Simulation summary

Q: What does r2SCAN give for Ba3Mg2Cu2As4 in P-3m1, trigonal (+2% strain along the [11-20] axis, no transverse cell relaxation)?
A: The energy relative to the unstrained cell is 3.114 meV/atom and the uniaxial stress, positive in tension is 1.984 GPa.

Q: What does MACE-MPA-0 (machine-learned potential) give for Hf2Ir2Co2GaAl in P-4m2 (-0.8% biaxial strain in the (001) plane)?
A: The energy relative to the unstrained cell is 0.580 meV/atom and the mean in-plane stress, positive in tension is -0.729 GPa.

Q: What does PBEsol give for In2Si2O7 in Fd-3m (+1% biaxial strain in the (001) plane)?
A: The energy relative to the unstrained cell is 2.602 meV/atom and the mean in-plane stress, positive in tension is 4.662 GPa.

Q: What does MACE-MPA-0 (machine-learned potential) give for Ga4NAs3 in Cm, monoclinic (shear strain of +2.25% between the [010] and [100] directions)?
A: The energy relative to the unstrained cell is 0.793 meV/atom and the shear stress is 0.555 GPa.

Q: What does r2SCAN give for Sr2CaGa2As4 in C2/m, monoclinic ((001) in-plane biaxial strain of -3.6%, no out-of-plane cell relaxation)?
A: The energy relative to the unstrained cell is 27.06 meV/atom and the mean in-plane stress, positive in tension is -5.046 GPa.

Task: estimate the PET-MAD-S 1.6 (machine-learned potential) result for Y6ScInN8 in P2/m, monoclinic (-1% (100) biaxial strain).
Answer: energy relative to the unstrained cell 2.906 meV/atom and mean in-plane stress, positive in tension -3.407 GPa

Q: What does CHGNet 0.3.0 (machine-learned potential) give for tetragonal LaVO4 (+1.5% (001) biaxial strain)?
A: The energy relative to the unstrained cell is 2.410 meV/atom and the mean in-plane stress, positive in tension is 1.632 GPa.

Task: estimate the SevenNet-l3i5 (machine-learned potential) result for TiMo7 in Cmmm, orthorhombic (-3% (100) biaxial strain).
Answer: energy relative to the unstrained cell 25.19 meV/atom and mean in-plane stress, positive in tension -8.241 GPa